Computed values

non-crystalline InGaZnO4 formed by cooling at 270 kelvin per picosecond, O atom (bonded to 2 In and 2 Zn at 1.99 to 2.09 Å), non-defective cell, melt-quench realization 3
functional: r²SCAN with semicore states
remark: such values missed their lab check; a learned potential made the glass
NQCC C_Q for ¹⁷O: -2.32 MHz